Calculated properties

## rhombohedral Cl1 H1 N2 Sr4 (R$\bar{3}$m)
optPBE-vdW results
m$_{e}$*: 0.84 m0

## monoclinic Mg6 S1 Se2 Te3 (Pm)
PBEsol results
m$_{e}$*: 0.20 m0

## rhombohedral Ca2 O6 Sr1 Te1 (R$\bar{3}$)
r2SCAN results
m$_{e}$*: 0.50 m0

## hexagonal B1 Mg3 N3 (P6$_{3}$/m)
rSCAN results
m$_{e}$*: 0.33 m0